Simulation summary

single gas-phase pair of neutral Ga and Ag atoms, lowest electronic state found, spin-unrestricted by scalar-relativistic LDA (remark: unlike r2SCAN's) → excess of α over β electrons at an interatomic distance of 1.3 Å 0.00
single gas-phase pair of neutral K and Sc atoms, lowest electronic state found, spin-unrestricted by scalar-relativistic r²SCAN → excess of α over β electrons at an interatomic distance of 0.2 Å 2, excess of α over β electrons at an interatomic distance of 0.25 Å 2, excess of α over β electrons at an interatomic distance of 0.3 Å 0.00, excess of α over β electrons at an interatomic distance of 0.35 Å 0.00, excess of α over β electrons at an interatomic distance of 0.4 Å 2, excess of α over β electrons at an interatomic distance of 0.45 Å 2
single gas-phase pair of neutral Nb and Bi atoms, lowest electronic state found, spin-unrestricted by scalar-relativistic r²SCAN → excess of α over β electrons at an interatomic distance of 1.6 Å 4, excess of α over β electrons at an interatomic distance of 1.8 Å 4, excess of α over β electrons at an interatomic distance of 2 Å 2, excess of α over β electrons at an interatomic distance of 2.2 Å 2
an isolated pair of neutral Cl and Ta atoms, lowest electronic state found, spin-unrestricted by scalar-relativistic r²SCAN (remark: spin-contaminated, so the true ground state's may differ) → excess of α over β electrons at an interatomic distance of 1.2 Å 0.00, excess of α over β electrons at an interatomic distance of 1.3 Å 0.00, excess of α over β electrons at an interatomic distance of 1.4 Å 0.00, excess of α over β electrons at an interatomic distance of 1.5 Å 0.00, excess of α over β electrons at an interatomic distance of 1.6 Å 0.00, excess of α over β electrons at an interatomic distance of 1.8 Å 0.00
an isolated pair of neutral Ca and Sb atoms, lowest electronic state found, spin-unrestricted by scalar-relativistic Hartree-Fock (remark: unlike r2SCAN's) → excess of α over β electrons at an interatomic distance of 0.25 Å 3, excess of α over β electrons at an interatomic distance of 0.3 Å 3, excess of α over β electrons at an interatomic distance of 0.45 Å 3
an isolated pair of neutral Zn and Re atoms, lowest electronic state found, spin-unrestricted by scalar-relativistic r²SCAN → excess of α over β electrons at an interatomic distance of 1.4 Å 3, excess of α over β electrons at an interatomic distance of 1.5 Å 3, excess of α over β electrons at an interatomic distance of 1.6 Å 3, excess of α over β electrons at an interatomic distance of 1.8 Å 3, excess of α over β electrons at an interatomic distance of 2 Å 5, excess of α over β electrons at an interatomic distance of 2.2 Å 5
single gas-phase pair of neutral Br and Os atoms, lowest electronic state found, spin-unrestricted by scalar-relativistic PBE0 (remark: unlike r2SCAN's) → excess of α over β electrons at an interatomic distance of 1.5 Å 1
single gas-phase pair of neutral Ga and Tc atoms, lowest electronic state found, spin-unrestricted by scalar-relativistic r²SCAN → excess of α over β electrons at an interatomic distance of 0.3 Å 2, excess of α over β electrons at an interatomic distance of 0.35 Å 0.00, excess of α over β electrons at an interatomic distance of 0.4 Å 2, excess of α over β electrons at an interatomic distance of 0.45 Å 2, excess of α over β electrons at an interatomic distance of 0.5 Å 0.00, excess of α over β electrons at an interatomic distance of 0.6 Å 0.00
single gas-phase pair of neutral Ni and I atoms, lowest electronic state found, spin-unrestricted by scalar-relativistic r²SCAN → excess of α over β electrons at an interatomic distance of 1.4 Å 1, excess of α over β electrons at an interatomic distance of 1.5 Å 1, excess of α over β electrons at an interatomic distance of 1.6 Å 1, excess of α over β electrons at an interatomic distance of 1.8 Å 1, excess of α over β electrons at an interatomic distance of 2 Å 1, excess of α over β electrons at an interatomic distance of 2.2 Å 1
single gas-phase pair of neutral Co and As atoms, lowest electronic state found, spin-unrestricted by scalar-relativistic r²SCAN → excess of α over β electrons at an interatomic distance of 0.6 Å 2, excess of α over β electrons at an interatomic distance of 0.7 Å 2, excess of α over β electrons at an interatomic distance of 0.8 Å 0.00, excess of α over β electrons at an interatomic distance of 0.9 Å 2, excess of α over β electrons at an interatomic distance of 1.1 Å 2, excess of α over β electrons at an interatomic distance of 1.2 Å 2
single gas-phase pair of neutral Cl and Cu atoms, lowest electronic state found, spin-unrestricted by scalar-relativistic r²SCAN → excess of α over β electrons at an interatomic distance of 1.1 Å 0.00, excess of α over β electrons at an interatomic distance of 1.2 Å 0.00, excess of α over β electrons at an interatomic distance of 1.3 Å 0.00, excess of α over β electrons at an interatomic distance of 1.4 Å 0.00, excess of α over β electrons at an interatomic distance of 1.5 Å 0.00, excess of α over β electrons at an interatomic distance of 1.6 Å 0.00
single gas-phase pair of neutral Hf and Au atoms, lowest electronic state found, spin-unrestricted by scalar-relativistic LDA (remark: unlike r2SCAN's) → excess of α over β electrons at an interatomic distance of 0.8 Å 1, excess of α over β electrons at an interatomic distance of 1.4 Å 1, excess of α over β electrons at an interatomic distance of 1.5 Å 1
single gas-phase pair of neutral Ti and Y atoms, lowest electronic state found, spin-unrestricted by scalar-relativistic Hartree-Fock (remark: unlike r2SCAN's) → excess of α over β electrons at an interatomic distance of 0.25 Å 3, excess of α over β electrons at an interatomic distance of 0.3 Å 5, excess of α over β electrons at an interatomic distance of 0.5 Å 3, excess of α over β electrons at an interatomic distance of 1.2 Å 5, excess of α over β electrons at an interatomic distance of 1.3 Å 5, excess of α over β electrons at an interatomic distance of 1.4 Å 5
single gas-phase pair of neutral He and Nb atoms, lowest electronic state found, spin-unrestricted by scalar-relativistic ωB97M-V (remark: unlike r2SCAN's) → excess of α over β electrons at an interatomic distance of 0.45 Å 1, excess of α over β electrons at an interatomic distance of 0.5 Å 1, excess of α over β electrons at an interatomic distance of 0.6 Å 1, excess of α over β electrons at an interatomic distance of 0.7 Å 1, excess of α over β electrons at an interatomic distance of 0.8 Å 1, excess of α over β electrons at an interatomic distance of 0.9 Å 1
single gas-phase pair of neutral Ba and Pb atoms, lowest electronic state found, spin-unrestricted by scalar-relativistic LDA (remark: unlike r2SCAN's) → excess of α over β electrons at an interatomic distance of 0.7 Å 4
single gas-phase pair of neutral B and Hf atoms, lowest electronic state found, spin-unrestricted by scalar-relativistic r²SCAN → excess of α over β electrons at an interatomic distance of 0.15 Å 3, excess of α over β electrons at an interatomic distance of 0.2 Å 3, excess of α over β electrons at an interatomic distance of 0.25 Å 3, excess of α over β electrons at an interatomic distance of 0.3 Å 1, excess of α over β electrons at an interatomic distance of 0.35 Å 1, excess of α over β electrons at an interatomic distance of 0.4 Å 1
single gas-phase pair of neutral V and Br atoms, lowest electronic state found, spin-unrestricted by scalar-relativistic r²SCAN → excess of α over β electrons at an interatomic distance of 0.6 Å 0.00, excess of α over β electrons at an interatomic distance of 0.7 Å 2, excess of α over β electrons at an interatomic distance of 0.8 Å 2, excess of α over β electrons at an interatomic distance of 0.9 Å 2, excess of α over β electrons at an interatomic distance of 1 Å 4, excess of α over β electrons at an interatomic distance of 1.1 Å 6
an isolated pair of neutral K and Ge atoms, lowest electronic state found, spin-unrestricted by scalar-relativistic PBE0 (remark: unlike r2SCAN's) → excess of α over β electrons at an interatomic distance of 0.3 Å 1
single gas-phase pair of neutral Co and Pd atoms, lowest electronic state found, spin-unrestricted by scalar-relativistic MP2 (remark: unlike r2SCAN's) → excess of α over β electrons at an interatomic distance of 1.4 Å 1
single gas-phase pair of neutral F and Sb atoms, lowest electronic state found, spin-unrestricted by scalar-relativistic r²SCAN → excess of α over β electrons at an interatomic distance of 0.5 Å 0.00, excess of α over β electrons at an interatomic distance of 0.6 Å 0.00, excess of α over β electrons at an interatomic distance of 0.7 Å 0.00, excess of α over β electrons at an interatomic distance of 0.8 Å 0.00, excess of α over β electrons at an interatomic distance of 0.9 Å 2, excess of α over β electrons at an interatomic distance of 1 Å 2
single gas-phase pair of neutral O and Co atoms, lowest electronic state found, spin-unrestricted by scalar-relativistic r²SCAN → excess of α over β electrons at an interatomic distance of 0.4 Å 3, excess of α over β electrons at an interatomic distance of 0.45 Å 3, excess of α over β electrons at an interatomic distance of 0.5 Å 3, excess of α over β electrons at an interatomic distance of 0.6 Å 3, excess of α over β electrons at an interatomic distance of 0.7 Å 3, excess of α over β electrons at an interatomic distance of 0.8 Å 3
single gas-phase pair of neutral Mg and V atoms, lowest electronic state found, spin-unrestricted by scalar-relativistic r²SCAN → excess of α over β electrons at an interatomic distance of 1 Å 5, excess of α over β electrons at an interatomic distance of 1.1 Å 5, excess of α over β electrons at an interatomic distance of 1.2 Å 5, excess of α over β electrons at an interatomic distance of 1.3 Å 5, excess of α over β electrons at an interatomic distance of 1.4 Å 5, excess of α over β electrons at an interatomic distance of 2.2 Å 5
single gas-phase pair of neutral Tc and Os atoms, lowest electronic state found, spin-unrestricted by scalar-relativistic Hartree-Fock (remark: unlike r2SCAN's) → excess of α over β electrons at an interatomic distance of 0.35 Å 3, excess of α over β electrons at an interatomic distance of 0.8 Å 5, excess of α over β electrons at an interatomic distance of 0.9 Å 5, excess of α over β electrons at an interatomic distance of 1 Å 5, excess of α over β electrons at an interatomic distance of 1.8 Å 1
single gas-phase pair of neutral C and Cd atoms, lowest electronic state found, spin-unrestricted by scalar-relativistic CCSD(T) (remark: unlike r2SCAN's) → excess of α over β electrons at an interatomic distance of 0.15 Å 0.00